Calculated properties

Task: estimate the RS-DDH+SOC result for strontium bismuth oxide (SrBi2O4) (space group C2/m) (+1% [001] uniaxial strain).
Answer: theoretical band gap 4.1 eV